Simulation summary

* ZnBeSi2N4 [I-4, No. 82]: r2SCAN calculated density 4.18 g cm⁻³, decomposition energy (negative if stable) 51 meV atom⁻¹, atomisation energy per atom 5.35 eV per atom
* Be2B2PN5 [C2, No. 5]: r2SCAN calculated density 3.36 g cm⁻³, decomposition energy (negative if stable) 108 meV atom⁻¹, atomisation energy per atom 5.88 eV per atom